Calculated properties

crystal & space group & functional & result \\
\hline
orthorhombic KNbWO$_{6}$ & Ima2, no. 46 & r2SCAN shifted to the HSE06 gap & refractive index n along [100] at λ = 589 nm 2.16; n$_{b}$(589 nm) 2.12; n (E ∥ c, λ = 589 nm) 2.03 \\
monoclinic C$_{15}$H$_{14}$N$_{2}$O$_{4}$ & C2/c, no. 15 & r2SCAN+rVV10 shifted to the HSE06 gap & refractive index at 589 nm for light polarized at 30° to a 1.68; n$_{b}$(589 nm) 1.72; refractive index at 20° from [001] at a wavelength of 589 nm 1.85 \\
orthorhombic MgSi$_{2}$B$_{12}$ & Pnma, no. 62 & r2SCAN shifted to the HSE06 gap & refractive index n along [100] at λ = 589 nm 2.93; n$_{b}$(589 nm) 2.95; n (E ∥ c, λ = 589 nm) 2.95 \\
rhombohedral Ba$_{4}$N$_{2}$HI & R$\bar{3}$m, no. 166 & r2SCAN+rVV10 shifted to the HSE06 gap & n$_{o}$(589 nm) 2.61; n (E ∥ c, λ = 589 nm) 2.66 \\
rhombohedral Tl$_{2}$GeTe$_{3}$O$_{12}$ & R$\bar{3}$m, no. 166 & r2SCAN shifted to the HSE06 gap & n$_{o}$(589 nm) 2.01; n (E ∥ c, λ = 589 nm) 2.06 \\
triclinic C$_{11}$H$_{11}$BrO$_{2}$ & P$\bar{1}$, no. 2 & r2SCAN+rVV10 shifted to the HSE06 gap & principal refractive index at 589 nm (43° from b) 1.63; refractive index at 589 nm for light polarized at 18° to a 1.88; refractive index at 39° from [001] at a wavelength of 589 nm 2.21 \\
Ca3V2Si4O14 & C2/c & r2SCAN+U shifted to the HSE06 gap & refractive index at 589 nm for light polarized at 22° to a 1.74; n$_{b}$(589 nm) 1.75; refractive index at 12° from [001] at a wavelength of 589 nm 1.80 \\
monoclinic K$_{2}$Tc$_{3}$Se$_{6}$ & C2/c, no. 15 & r2SCAN shifted to the HSE06 gap & RI (589 nm, ⊥ bc plane) 3.60; n$_{b}$(589 nm) 4.03; n (E ∥ c, λ = 589 nm) 4.10 \\
monoclinic PbIn$_{2}$PaBr$_{8}$ & P2/m, no. 10 & r2SCAN+rVV10 shifted to the HSE06 gap & refractive index at 35° from [001] at a wavelength of 589 nm 1.96; n$_{b}$(589 nm) 2.03; refractive index at 589 nm for light polarized at 39° to a 2.11 \\
As1 Br6 Li2 Na1 & R3 & r2SCAN+rVV10 shifted to the HSE06 gap & n$_{o}$(589 nm) 2.26; n (E ∥ c, λ = 589 nm) 2.25 \\
LaTaON2 & Fmmm & r2SCAN shifted to the HSE06 gap & refractive index n along [100] at λ = 589 nm 2.84; n$_{b}$(589 nm) 3.41; n (E ∥ c, λ = 589 nm) 3.94 \\
rhombohedral Na$_{2}$LiSnBr$_{6}$ & R3, no. 146 & r2SCAN+rVV10 shifted to the HSE06 gap & n$_{o}$(589 nm) 2.09; n (E ∥ c, λ = 589 nm) 2.00 \\
FrCaBiCl6 & P312 & r2SCAN+rVV10 shifted to the HSE06 gap & n$_{o}$(589 nm) 1.78; n (E ∥ c, λ = 589 nm) 1.77 \\
PbCdMn2Br8 & P2/m & r2SCAN+U+rVV10 shifted to the HSE06 gap & refractive index at 41° from [001] at a wavelength of 589 nm 2.15; refractive index at 589 nm for light polarized at 42° to a 2.16; n$_{b}$(589 nm) 2.17 \\
CsPaF6 & R-3 & r2SCAN shifted to the HSE06 gap with spin–orbit coupling & n$_{o}$(589 nm) 1.51; n (E ∥ c, λ = 589 nm) 1.53 \\
RaNi3V2O8(OH)2 & R-3m & r2SCAN+U shifted to the HSE06 gap & n$_{o}$(589 nm) 2.05; n (E ∥ c, λ = 589 nm) 2.09 \\
orthorhombic CaNb$_{2}$S$_{4}$ & Pbcm, no. 57 & r2SCAN shifted to the HSE06 gap & refractive index n along [100] at λ = 589 nm 5.25; n$_{b}$(589 nm) 3.13; n (E ∥ c, λ = 589 nm) 5.07 \\
rhombohedral Ca$_{3}$IrO$_{6}$ & R$\bar{3}$, no. 148 & r2SCAN shifted to the HSE06 gap & n$_{o}$(589 nm) 2.56; n (E ∥ c, λ = 589 nm) 2.40 \\
C2H6N4S & C2/c & r2SCAN+rVV10 shifted to the HSE06 gap & n (E ∥ c, λ = 589 nm) 1.75; n$_{b}$(589 nm) 1.90; RI (589 nm, ⊥ bc plane) 2.08 \\
monoclinic TlPaBr$_{6}$ & C2/m, no. 12 & r2SCAN+rVV10 shifted to the HSE06 gap & n$_{b}$(589 nm) 2.02; refractive index at 589 nm nearly normal to the ab plane 2.05; refractive index at 589 nm for light polarized at 6° to a 2.11 \\
NaPH2Se2 & C2/m & r2SCAN+rVV10 shifted to the HSE06 gap & n$_{b}$(589 nm) 1.94; refractive index at 589 nm for light polarized at 35° to a 2.10; refractive index at 20° from [001] at a wavelength of 589 nm 2.45 \\
triclinic Cs$_{2}$Co$_{3}$ScF$_{12}$ & P$\bar{1}$, no. 2 & r2SCAN+U shifted to the HSE06 gap & refractive index at 36° from [001] at a wavelength of 589 nm 1.52; RI (λ = 589 nm, close to the ac-plane normal) 1.53; refractive index at 589 nm for light polarized at 6° to a 1.71 \\
rhombohedral Pb$_{4}$GeTeS$_{4}$ & R3m, no. 160 & r2SCAN shifted to the HSE06 gap with spin–orbit coupling & n$_{o}$(589 nm) 4.83; n (E ∥ c, λ = 589 nm) 5.08 \\
hexagonal Na$_{2}$LiSb & P6$_{3}$/mmc, no. 194 & r2SCAN+rVV10 shifted to the HSE06 gap & n$_{o}$(589 nm) 3.19; n (E ∥ c, λ = 589 nm) 3.56 \\